Computed values

r²SCAN gives morinite (NaCa2Al2(PO4)2(OH)F4·2H2O) a sodium phonon band centre of 207 1/cm, a calcium phonon band centre of 215 1/cm, an aluminum phonon band centre of 438 1/cm, a hydrogen phonon band centre of 1687 1/cm, a phosphorus phonon band centre of 648 1/cm and an oxygen phonon band centre of 510 1/cm.

r²SCAN gives Mg2AsN3 [Cmc21] a magnesium phonon band centre of 328 1/cm, an arsenic phonon band centre of 304 1/cm and a nitrogen phonon band centre of 562 1/cm.

r2SCAN+rVV10 gives rock-salt cesium hydride [Fm-3m, #225] a cesium phonon band centre of 45 1/cm and a hydrogen phonon band centre of 546 1/cm.

r²SCAN predicts that ZrCu2P2 [P-3m1, #164] has a zirconium phonon band centre of 152 1/cm, a copper phonon band centre of 143 1/cm and a phosphorus phonon band centre of 313 1/cm.

r²SCAN predicts that Y3O3Se [R-3, #148] has an yttrium phonon band centre of 181 1/cm, an oxygen phonon band centre of 398 1/cm and a selenium phonon band centre of 155 1/cm.

r²SCAN gives Ho2Cu(SO4)2(TeO3)2 [P-1] a holmium phonon band centre of 130 1/cm, a copper phonon band centre of 207 1/cm, a tellurium phonon band centre of 187 1/cm, a sulfur phonon band centre of 686 1/cm and an oxygen phonon band centre of 480 1/cm.

r2SCAN+rVV10 predicts that Sc2Te3 [P21/m] has a scandium phonon band centre of 188 1/cm and a tellurium phonon band centre of 101 1/cm.

r²SCAN gives vanadium dioxyfluoride [Cc, #9] a vanadium phonon band centre of 371 1/cm, an oxygen phonon band centre of 450 1/cm and a fluorine phonon band centre of 303 1/cm.

r2SCAN+rVV10 predicts that Ba3Mg2Sb4 [C2/m, #12] has a barium phonon band centre of 78 1/cm, a magnesium phonon band centre of 210 1/cm and an antimony phonon band centre of 96 1/cm.

r²SCAN gives BeSnN2 [I-42d, #122] a beryllium phonon band centre of 560 1/cm, a tin phonon band centre of 195 1/cm and a nitrogen phonon band centre of 561 1/cm.

r2SCAN+U predicts that Ba4Mn3ZrO12 [R-3m] has a barium phonon band centre of 103 1/cm, a manganese phonon band centre of 342 1/cm, a zirconium phonon band centre of 232 1/cm and an oxygen phonon band centre of 410 1/cm.

r²SCAN predicts that Eu2Sn2O7 [Fd-3m] has a europium phonon band centre of 131 1/cm, a tin phonon band centre of 217 1/cm and an oxygen phonon band centre of 423 1/cm.

r²SCAN gives Na4SnS4 [P-421c] a sodium phonon band centre of 152 1/cm, a tin phonon band centre of 148 1/cm and a sulfur phonon band centre of 210 1/cm.

r2SCAN+rVV10 gives rhenium trioxide fluoride [P2/c, #13] a rhenium phonon band centre of 198 1/cm, an oxygen phonon band centre of 504 1/cm and a fluorine phonon band centre of 331 1/cm.

r2SCAN+rVV10 predicts that Pb3O(BO3)F [Pbcm, #57] has a lead phonon band centre of 85 1/cm, a boron phonon band centre of 873 1/cm, an oxygen phonon band centre of 429 1/cm and a fluorine phonon band centre of 144 1/cm.

r2SCAN+rVV10 gives InMo3Te3 [P63/m] an average phonon frequency ⟨ω⟩ of 141 1/cm, a TD derived from the average phonon frequency of 270 K, a maximum phonon gap of 0 1/cm, a zero-point energy of 26.2 meV/atom and a mass-specific isochoric heat capacity at 298 K of 0.212 J/(g K).